Calculated properties

formula & case & method & remark & binding energy (positive if bound) relative to interstitial H 4.3 Å into the amorphous Si3N4 (Fermi level at the VBM of Si) [eV] & binding energy (positive if bound) relative to interstitial H 4.3 Å into the amorphous Si3N4 (Fermi level at mid-gap of Si) [eV] & binding energy (positive if bound) relative to interstitial H 4.3 Å into the amorphous Si3N4 (Fermi level at the CBM of Si) [eV] \\
\hline
H-decorated N dangling bond at an Si–N–Si site close to the Si3N4-on-Si(001) interface & 4.2 Å into the amorphous Si3N4 from interface 2 & r2SCAN meta-GGA & one site in one model; a lower structure may be missing; not checked against measurements & 1.69 & 1.69 & 1.58 \\